Simulation summary

chalcopyrite In$_{0.5}$Ga$_{0.5}$P, temperature: 300, bands: hse06, carriers: holes, doping: 19 by AMSET without the carriers' screening of phonons (r²SCAN's bands fitted to HSE06's, without spin-orbit coupling) -> Fröhlich scattering rate for holes in the pristine material at 300 K 18.7 per ps, S (AMSET, p = 10¹⁹ cm⁻³, T = 300 K) 331 μV/K